Computed values

WC predicts that Ni4AuCuSn2 (Amm2) (+1% uniaxial strain along [100]) has a density of states within about 0.2 eV of the Fermi level of 0.589 states/eV per atom.
GGA-PBE predicts that Sn3Se4Te2 (C2/m) (at 1.5 GPa) (remark: doubtful) has a density of states within about 0.2 eV of the Fermi level of 0.121 states/eV per atom.
PBE+D3(BJ) gives rhombohedral MgSiPAs (#160) (+1.5% (0001) biaxial strain) a density of states within about 0.2 eV of the Fermi level of 0.355 states/eV per atom, a mean Fermi velocity of 3.114 10⁵ m/s, an energy relative to the unstrained cell of 1.839 meV/atom and a mean in-plane stress, positive in tension of 1.245 GPa.
r²SCAN gives Pb2HfRuO6 (P4/mmm) (at 9 GPa) a density of states within about 0.2 eV of the Fermi level of 0.204 states/eV per atom, a spin polarisation near the Fermi level of -89.96 % and a largest spin moment on one atom of 1.105 μB.